First-principles data

CH3CH(CH3)OH* dissociation to CH3CH(CH2)OH* + H* on CO/Rh(111) with 9.9 CO species/nm² (1.01 nm² surface supercell) was studied in harmonic transition-state theory on r2SCAN+rVV10//rev-vdW-DF2 (remark: the same calculation in rev-vdW-DF2 missed its lab check on clean surfaces' barriers; the slab's lower magnetic state isn't used; may be too fast, as any rise to the separated fragments isn't counted), where its log10 of the forward rate constant in s⁻¹ (200 °C) equals 6.1, its log10 of the forward rate constant in s⁻¹ (300 °C) equals 7.2 and its log10 of the forward rate constant in s⁻¹ (400 °C) equals 8.0.
the reaction cyclo[CH(O)CH2CH2CHCHCH]* → chd* + O* on Ru(10-15) (chd: 1,3-cyclohexadiene) was studied in harmonic transition-state theory on r2SCAN+rVV10//rev-vdW-DF2 (remark: the same calculation in rev-vdW-DF2 missed its lab check on barriers), where its log10 of the forward rate constant in s⁻¹ (200 °C) equals 9.6, its log10 of the forward rate constant in s⁻¹ (300 °C) equals 10.3, its log10 of the forward rate constant in s⁻¹ (400 °C) equals 10.8 and its log10 of the backward rate constant in s⁻¹ (300 °C, per site at unit coverages) equals -3.2.
the dissociation of adsorbed COH into adsorbed CO and H on Mo(110) was studied in harmonic transition-state theory on optB88-vdW//rev-vdW-DF2 (remark: the same calculation in rev-vdW-DF2 missed its lab check on barriers), where its log10 of the forward rate constant in s⁻¹ (200 °C) equals 5.0, its log10 of the forward rate constant in s⁻¹ (300 °C) equals 6.4, its log10 of the forward rate constant in s⁻¹ (400 °C) equals 7.4 and its log10 of the backward rate constant in s⁻¹ (300 °C, per site at unit coverages) equals -2.3.
the reaction SiN* → N* + Si* on Al-terminated Al3Ti(110) was studied in harmonic transition-state theory on r2SCAN+rVV10//rev-vdW-DF2 (remark: the same calculation in rev-vdW-DF2 missed its lab check on barriers), where its log10 of the forward rate constant in s⁻¹ (200 °C) equals 6.9, its log10 of the forward rate constant in s⁻¹ (300 °C) equals 7.9, its log10 of the forward rate constant in s⁻¹ (400 °C) equals 8.6 and its log10 of the backward rate constant in s⁻¹ (300 °C, per site at unit coverages) equals 7.7.